DFT results

Calculations on Ti5Te6Se2 [C2/m] with PBEsol yield a mean density of states in a window of roughly ±0.4 eV centred on E$_F$ of 0.719 states/eV per atom, a spin polarization P close to the Fermi level of 8.54 % and a maximum atom-resolved spin moment of 0.312 μB.

With MACE-MPA-0 (machine-learned potential), we obtain for Na2TiWN4 [I-4] a Voigt–Reuss–Hill shear modulus of 29.55 GPa, a Hill-averaged Young's modulus of 74.69 GPa, an elastic modulus C$_{11}$ of 96.83 GPa, an elastic modulus C$_{12}$ of 26.22 GPa, an elastic modulus C$_{13}$ of 41.14 GPa and an elastic modulus C$_{33}$ of 66.31 GPa.